First-principles data

DFT (r2SCAN) run on (20-21) hexagonal rhenium triboride surface [P-6m2] finished: surface energy = 2.99 J/m2
r2SCAN+rVV10 run on (1 1 1) tetragonal AsKSnTe surface [P4/mbm] finished: surface energy = 0.46 J/m2
r2SCAN+rVV10 run on (1 0 0) cubic IrNaSe2 surface [Fd-3m] finished: surface energy = 0.78 J/m2
DFT (r2SCAN) run on D019 Ti3In [P63/mmc], (30-31) surface finished: surface energy = 1.86 J/m2
r2SCAN+rVV10 run on Ru2Se3S [R-3], (10-11) surface finished: surface energy = 1.32 J/m2
r2SCAN+rVV10 run on Hf3Mo4S14 [P312], (11-24) surface finished: surface energy = 0.90 J/m2
r2SCAN+rVV10 run on (1 0 -1) monoclinic BiGa3InKNa3Sb15 surface [Pm] (remark: may be polar) finished: surface energy = 0.57 J/m2
r2SCAN+rVV10 run on AgBiSe2 [Fd-3m], (100) surface (remark: perhaps lowered by a distortion) finished: surface energy = 0.67 J/m2
DFT (r2SCAN) run on (1 0 0) cubic AuBr6CsSi2 surface [Pa-3] finished: surface energy = 0.06 J/m2
DFT (r2SCAN) run on K2TiTeO6 [Fm-3m], (311) surface finished: surface energy = 0.86 J/m2
DFT (r2SCAN) run on Nd3WCr2B12 [Cmmm], (223) surface finished: surface energy = 2.38 J/m2
DFT (r2SCAN) run on (1 1 0) cubic Ga10Ge13Sr4 surface [I-43m] finished: surface energy = 0.79 J/m2
DFT (r2SCAN) run on (2 1 1) tetragonal Be2N8Si5 surface [P-42m] (remark: may be polar) finished: surface energy = 3.10 J/m2
r2SCAN+rVV10 run on (11-20) rhombohedral trifluoramine oxide surface [R3m] finished: surface energy = 0.04 J/m2
DFT (r2SCAN) run on LaBN2 [P21], (11-1) surface finished: surface energy = 1.15 J/m2
DFT-PBEsol run on (0001) rhombohedral Re2TaTi surface [R-3m] finished: surface energy = 3.60 J/m2
r2SCAN+rVV10 run on (2 2 1) cubic Cu4Ge4Li7Mg surface [P-43m] finished: surface energy = 1.19 J/m2
DFT (r2SCAN) run on (10-10) hexagonal BiGaO5Y2 surface [P-6m2] finished: surface energy = 0.94 J/m2
r2SCAN+rVV10 run on (10-10) trigonal As2GaGe2LiSi5 surface [P31m] finished: surface energy = 1.36 J/m2
DFT (r2SCAN) run on (1 1 0) monoclinic MgO6Sr2Te surface [C2/m] finished: surface energy = 1.41 J/m2
DFT (r2SCAN) run on (1 1 2) orthorhombic AlIrTa surface [Cmcm] finished: surface energy = 2.32 J/m2
DFT (r2SCAN) run on (4 2 1) monoclinic B3O12PaTa2 surface [C2/c] finished: surface energy = 0.76 J/m2
DFT (r2SCAN) run on half-Heusler ScPtSb [F-43m], (331) surface (remark: may be polar) finished: surface energy = 1.49 J/m2
DFT (r2SCAN) run on PtPHS [Pc], (110) surface (remark: may be polar) finished: surface energy = 0.70 J/m2
DFT (r2SCAN) run on (3 1 0) cubic AgLi2Mg surface [Fm-3m] finished: surface energy = 0.71 J/m2
DFT (r2SCAN) run on Ag2Se [I4132], (310) surface (remark: perhaps lowered by a distortion) finished: surface energy = 0.37 J/m2
DFT (r2SCAN) run on (0 0 1) monoclinic Bi2GaO5 surface [C2/c] finished: surface energy = 0.54 J/m2
r2SCAN+rVV10 run on (11-20) rhombohedral thallium arsenic selenide surface [R3m] finished: surface energy = 0.38 J/m2
DFT (r2SCAN) run on Li2MgNb4O8 [P2/m], (001) surface (remark: may be polar) finished: surface energy = 1.97 J/m2
DFT (r2SCAN) run on (0001) trigonal KMg2S4Sc surface [P-3m1] finished: surface energy = 0.62 J/m2
r2SCAN+rVV10 run on MgZnTe2 [P-4m2], (100) surface finished: surface energy = 0.44 J/m2
r2SCAN+D4 run on (1 1 1) triclinic BC2ClF12OS surface [P1] finished: surface energy = 0.06 J/m2